We ran HSE06 on intermetallic SrCaNi8Sn4 (I422, tetragonal) and found that its calculated electronic band gap is 0.0 eV.
We ran PBEsol on SnC9Si2 (P-4m2, tetragonal) (+3.6% uniaxial strain along [110]) and found that its calculated electronic band gap is 0.0 eV.
When TaYNiSrO6 (F-43m, cubic) is calculated with B3LYP, the calculated electronic band gap is 3.7 eV.
When GaNaSbH (P6_3mc, hexagonal) is calculated with HSE06, the calculated electronic band gap is 1.6 eV.
We ran LDA on CuBaSO (Pmmm, orthorhombic) (+1.5% uniaxial strain along [001], other dimensions held) and found that its calculated electronic band gap is 0.0 eV.
When calcium ruthenium oxide (CaRuO4) (I4_1/amd, tetragonal) (-3% biaxial strain in the (001) plane, other dimensions held) is calculated with HSE06, the calculated electronic band gap is 2.4 eV.
When Ga3Al5P7As (R3m) is calculated with M06-SX, the calculated electronic band gap is 2.1 eV.
We ran vdW-DF-cx on intermetallic NbNi2Ag3Al2 (P3m1, trigonal) and found that its calculated electronic band gap is 0.0 eV.
We ran HSE06 on V2Mo2S3Te5 (P3m1, trigonal) and found that its calculated electronic band gap is 0.0 eV.
We ran PBEsol on intermetallic Ti2Co5NiAl4 (I4/mmm, tetragonal) (+0.5% uniaxial strain along [001]) and found that its calculated electronic band gap is 0.0 eV.
We ran PBEsol on Cd3Be2Se3Te2 (R3m, rhombohedral) and found that its calculated electronic band gap is 0.3 eV.
When C6FCl2N3O6 (C2) (at 1.5 GPa) is calculated with CAM-B3LYP, the calculated electronic band gap is 6.6 eV.
When intermetallic FeRh4ZnPb2 (P4/mmm, tetragonal) is calculated with HSE06, the calculated electronic band gap is 0.0 eV.
When intermetallic CrRu3 (Pm-3m, cubic) (+2.4% uniaxial strain along [001]) is calculated with LAK, the calculated electronic band gap is 0.0 eV.
When TiAuAl (P63/mmc) (+1.5% biaxial strain in the (10-10) plane) is calculated with LDA, the calculated electronic band gap is 0.0 eV.
When C2H6N4Se2 (P2_1/c, monoclinic) is calculated with RS-DDH, the calculated electronic band gap is 3.0 eV.